First-principles data

GdBiBr6 (C2) by HSE06 → calculated minimum vertical gap between the valence and conduction bands 4.44 eV, calculated Eg (with SOC) 3.91 eV
FrNa₂NbS₄ (I4̄2m) by HSE06 → calculated minimum vertical gap between the valence and conduction bands 3.16 eV, calculated Eg (with SOC) 3.07 eV, calculated minimum direct band gap with spin-orbit coupling 3.16 eV
F₇K₂Pu (C2/c) by r²SCAN → calculated minimum vertical gap between the valence and conduction bands 1.41 eV, calculated Eg (with SOC) 1.14 eV
Co₃Mg₂O₈ (P1̄) by HSE06 → calculated minimum vertical gap between the valence and conduction bands 2.55 eV